Computed values

## Y3NiGa3Sn2 (space group P-62m), (10-10) surface, 6.2 Å film
SevenNet-0 (machine-learned potential) results
surface energy: 0.85 J/m2